Simulation summary

Within EAM (force field), TiFe2Co2Au (space group Imm2) is found to have a transverse speed of sound in a polycrystal of 2.652 km/s and an elastic Debye temperature of 374.6 K. chalcopyrite-ordered Ga₂SbAs was studied in HSE06, where its calculated smallest direct gap equals 0.915 eV. In the lab, GaAs0.5Sb0.5 (alloy, F-43m) shows a band gap of 0.81 eV. RbLi₂As (space group R3̄m) was studied in PET-MAD-S 1.6 (machine-learned potential), where its elastic constant C44 equals 5.19 GPa and its Poisson's ratio (Hill average) equals 0.211. Within HSE06, Au₃Sn (space group Pmmn) is found to have a bulk modulus of 107 GPa. NiCuC4N4 (space group Cmcm) was studied in PBEsol+SOC, where its net magnetic moment equals 0.10 μB/atom. MgCu2SiSeTe3 (space group Cm) (+0.75% biaxial strain in the (001) plane) was studied in HSE06, where its longest distance from Se to its first shell of neighbours equals 2.631 Å and its strain normal to the (001) plane equals -0.937 %. Pb₃SnTe₄ (space group P4/mmm) was studied in PBEsol, where its shear modulus (Hill average) equals 28.13 GPa, its Young's modulus (Hill average) equals 69.95 GPa, its elastic constant C11 equals 81.74 GPa, its elastic constant C12 equals 50.62 GPa and its elastic constant C13 equals 3.87 GPa. RuPd₂NiGe₂ (space group P4̄m2) (uniaxially strained by +1% along [001]) was studied in LDA, where its density of states within about 0.2 eV of the Fermi level equals 0.782 states/eV per atom.